First-principles data

Compound  System  Functional  Remark  E$_{th}$ (thermochemical, 0 K) [eV]
gas-phase dissociative ionization e⁻ + AsH(NMe2) → AsH⁺ + NMe2 + 2 e⁻  -  CCSD(T)//ωB97X-D3(BJ)  not checked against measurements  11.88
the gas-phase dissociative ionization e⁻ + Mn(O2CH) → Mn⁺ + O2CH + 2 e⁻  -  ωB97M-V//ωB97X-D3(BJ)  not checked against measurements  11.19
gas-phase dissociative electron attachment e⁻ + Mo(EtCp)(CO)2(NO) → Mo(EtCp)(CO)(NO)⁻ + CO  -  PBE0-D3(BJ)//ωB97X-D3(BJ)  not checked against measurements  0.84
the gas-phase dissociative ionization e⁻ + CF3OCHF2 → CHF2O⁺ (rearranged) + CF3 + 2 e⁻  parent molecule: difluoromethyl trifluoromethyl ether  CCSD(T)//ωB97X-D3(BJ)  -  11.86